Crystal & Symmetry & Case & Theory & Result \\
\hline
GaGeSe & R$\bar{3}$m, no. 166 & - & r2SCAN+D4 with independent particles and HSE06's gap, where absorption reaches 1 per μm & photon energy at which the absorption coefficient reaches 1 μm⁻¹ 1.16 eV \\
AuAlGeTe4 & I-4 & - & HSE06+D3 & formation energy -0.21 eV/atom \\
Li3YP2 & P-3m1 & - & HSE & n-type Fermi surface complexity factor N$_{v}$*K* from HSE06 4.4; HSE06 electron effective mass along the lightest direction 0.30 mₑ; largest principal electron effective mass (HSE06) 0.47 mₑ; minimum same-k energy spacing from the lowest conduction band to the next near the conduction band minimum in HSE06 2.26 eV; assured electron complexity factor (HSE06) 4.4; assured electron density-of-states effective mass (HSE06) 0.91 mₑ \\
Nb$_{2}$PbC & P6$_{3}$/mmc, no. 194 & - & r²SCAN & formation energy -0.35 eV/atom \\
NaBi$_{2}$TaO$_{6}$ & Pa$\bar{3}$, no. 205 & - & Meep, on r2SCAN with the gap of HSE06 & wire-grid polarization extinction ratio (PER) at 193 nm 35.6 dB; transmittance of the wire-grid polarizer at 193 nm 24 % \\
SrMg$_{2}$N$_{2}$ & P$\bar{3}$m1, no. 164 & - & HSE & volume 14.2 A^3/atom \\
GaAlO$_{3}$ & C2/m, no. 12 & temperature: 300, mass of: Ga, mass: 92.9 & Boltzmann equation in PET-MAD, on a structure that the potential relaxed and DFT didn't, with Ga's mass set to 92.9 & coherence fraction κ$_{C}$/κ$_{L}$ at 300 K (MLIP, BTE, one element's mass changed) 2.47 %; Γ$_{4ph}$/Γ$_{total}$ of heat-carrying modes (300 K, MLIP-based BTE, modified mass for one element) 4.7 %; mean free path above which phonons carry half of the heat at 300 K (Boltzmann transport equation, machine-learned potential, altered mass for one element) 70.5 nm; κ$_{L}$ along a at 300 K (MLIP + BTE, one element's mass changed) 12.22 W/mK; BTE-calculated LTC along the b axis at 300 K using a machine-learned force field with one element assigned a different mass 22.93 W/mK; c-axis κ$_{L}$ at 300 K (MLIP, phonon BTE, one element's mass modified) 18.75 W/mK \\
Ta3VRe2C & Fd-3m & - & a learned potential, on a structure that the potential relaxed and DFT didn't & mean atomic volume of the structure optimised with a machine-learned potential and not with DFT 14.56 A^3/atom; ΔE$_{f}$ with both energy and relaxation from an ML potential instead of DFT -0.446 eV/atom; energy relative to competing phases from a machine-learning potential, on a geometry optimized with the potential but not with DFT 103 meV atom⁻¹ \\
RbTi$_{2}$V$_{3}$O$_{12}$ & R$\bar{3}$c, no. 167 & - & r2SCAN+U & theoretical band gap E$_{g}$ 2.64 eV \\
Sc$_{2}$CoNi & Fm$\bar{3}$m, no. 225 & - & r2SCAN+rVV10 & G-modulus 66 GPa; Young's modulus E 165 GPa \\
InSbTe & Pnma & temperature: 600, bands: hse06, carriers: electrons, doping: 19 & perturbation theory (r2SCAN) & electronic dielectric constant supplied to AMSET 11.8 \\
LaYBeSiO6 & P4/nmm & - & HSE & formation energy -3.12 eV/atom \\